| Compound | Symmetry | System | Functional | Remark | Result |
|---|---|---|---|---|---|
| amorphous In-Ga-Zn oxide (In:Ga:Zn = 2:3:1) | - | O atom (bonded to 2 In, 1 Ga and 1 Zn; 3.28 Å from the defect) at an O vacancy holding two H (charge +2; as one H on metal and a hydroxyl; the missing O was bonded to 1 In, 2 Ga and 1 Zn; nearest metals Ga at 1.8 Å, Ga at 2.3 Å, In at 2.4 Å, Zn at 2.8 Å and Ga at 3.4 Å) | r2SCAN | not checked against measurements; a learned potential made the glass; without the cell's charged background, about 0.2 eV higher per unit of positive charge; with the core hole its sign may differ | initial-state ΔBE(O 1s) vs. the O mean in the defect-free film -0.30 eV; initial-state ΔBE(O 1s) vs. the same atom without the defect 0.25 eV |
| isolated Mn adatom at the A step of stepped Ag(111) (square microfacet) | - | - | PBEsol | the same calculation in r2SCAN+rVV10 missed its lab check on metal adatoms; the adatom is metastable, as it's lower once it enters or rearranges the surface | adsorption energy at the base of the step, with respect to an isolated atom (negative means binding) -3.039 eV |
| ligand substitution in aqueous medium ([WO(OH)3(H2O)2] + C6H8O7 ⇄ [WO(C6H6O7)(OH)(H2O)] + 3 H2O) | - | ligand, in any protonation state: citrate | r2SCAN-D4/SMD//B3LYP-D4 with 12 explicit outer waters | not checked against measurements, and ωB97M-V/SMD's mean absolute error on binding constants is 2.5 log units | log K_eq at 25 °C 3.4 |
| fluorinated anatase TiO2(101), with 5.2 terminal F and 5.2 bridging F per nm² | - | etch step *TiF2 + *O + HF(g) + H2O(g) → *TiF2-F + *O-H + H2O(g), where F is shared with Ti (HF splitting its H-F bond over TiF2 and O, with H2O as the proton's relay), periodic surface cell, 1.16 nm² in area | HSE06-D3(BJ)//r2SCAN+rVV10 | not checked against measurements; a higher saddle may lie on the way; the saddle covers only a later part of the step | intrinsic activation energy (relative to the adsorbed reactant) 0.76 eV; transition-state energy relative to the separated reactants 0.09 eV; overall barrier height with desorption, max(E_j − E_i) for state j after state i 1.42 eV |
| a-InZnO (In:Zn = 5:1) | - | H atom (of a hydroxyl; nearest O at 0.984 and 1.91 Å; its O has In at 2.23 Å (which has 6 O), In at 2.26 Å (5 O), In at 2.28 Å (5 O)) at interstitial H (charge +1; as a hydroxyl; nearest metals In at 2.4 Å, In at 2.6 Å, Zn at 2.8 Å, In at 2.8 Å and In at 2.8 Å) | r2SCAN | such values missed their lab check, which had only other elements; a learned potential made the glass | C_Q(²H) 0.241 MHz; asymmetry η_Q of the quadrupole coupling tensor 0.06 |
| aqueous oxidation of the Si-Sb bond of SiH2(OH)-SbH2 (a cluster model of antimony-doped silicon) by peracetic acid | - | extra explicit H2O: 3, etchant: 1 mol/L, reaction type: multistep oxidation | PBE0-D3(BJ)/SMD//B3LYP-D4 | this method missed its lab check | log10 of the per-bond transition state theory rate in s⁻¹ at 25 °C in 1 M etchant -0.2 |
| SiH4* + Cl* → SiH3* + HCl* over Mo(321) at an Cl precoverage of 7.2 per nm² | - | slab area 1.11 × 10⁻¹⁴ cm² per cell | RPBE//rev-vdW-DF2 | an adsorbed state may be short-lived; it may split as it lands; the barrier may be far too high, as the path may not begin at the reactant's lowest pose; the layer rearranges into a higher form than its reference, and a lower one may exist; the path's real top is probably higher; a lower path, on which other bonds change too, may exist; only an estimate, as no saddle converged | E_a relative to separately adsorbed reactants 3.22 eV |
| ordered In0.25Al0.75P | P-43m, #215 | Li-on-In substitution (Li_In), ordered phase of the alloy | r2SCAN | - | minimum Li–P interatomic distance in charge state -1 2.38 Å; off-center displacement of Li (charge state -1) 0.10 Å; minimum Li–P interatomic distance in charge state -2 2.40 Å; off-center displacement of Li (charge state -2) 0.00 Å |
| the aqueous cleavage of the Si-Si bond of Si(OH)-Si at a corner of a ten-atom cage cut from silicon and capped with H, as on a (111) face (a cluster model of silicon) by water (helped by H3PO4) | - | 3 further explicit waters, etchant at 1 mol/L, associative path | ωB97M-V/SMD//B3LYP-D4 | this method missed its lab check; in ωB97M-V/SMD it lies below a neighboring minimum, so is no barrier from that side | Gibbs energy ΔG of transition state 3 (involving 2 hydrogen transfers) at 25 °C referenced to the reactants at infinite separation 100.0 kJ/mol |
| a 6-atom Mg cluster on α-cristobalite SiO2(101) with 2.4 OSiMe3 and 2.4 OH per nm² | - | lowest form found, unreacted with the surface | r2SCAN+rVV10 | this method missed its lab check; may include a change of the surface itself; an atom lies within the surface; rests on an intact structure that is metastable against reacting with the surface | energy per atom relative to the bulk metal 1.20 eV; E_b/n relative to isolated gas-phase atoms (positive = bound) 0.61 eV; reaction energy for dissociation into adsorbed fragments of 3 and 3 atoms 1.17 eV |
| GaN (gallium mononitride) | - | F-on-N substitution adjacent to a Ca-on-Ga substitution (F_N–Ca_Ga), defect charge of -1 | r2SCAN | such values missed their lab check, which had only other elements | initial-state Ga 2p BE shift vs. pristine bulk (one atom, 3.5 Å from defect center) -0.26 eV; initial-state Ga 2p BE shift vs. pristine bulk (one atom, 3.7 Å from defect center) -0.47 eV; initial-state Ga 2p BE shift vs. pristine bulk (one atom, 4.2 Å from defect center) -0.55 eV |
| GaAs (gallium monoarsenide) | - | antisite Ga on the As sublattice adjacent to antisite Ga on the As sublattice (Ga_As–Ga_As), charge +1, spin 1/2, about Cs symmetry, nucleus: Ga with 5 Ga at 2.38 to 2.91 Å, part of the defect, 2.91 Å from the atom with the most spin | DD-PBE0 on HSE06 geometries | the ground state is unsure | spin density integrated over the atom's Voronoi cell -0.007 electrons |